r²SCAN+rVV10 gives BaPbMgTe3 (#11) a Vzz(Mg) of -0.66 ×10²¹ V/m², a (Vxx − Vyy)/Vzz at the Mg site of 0.68, a Mg NQCC (absolute value) of 3.18 MHz and a highest ν_NQR(Mg) of 0.886 MHz.

DFT (r2SCAN) gives ZnSi64 (#215) a Vzz(Zn) of 0.00 ×10²¹ V/m².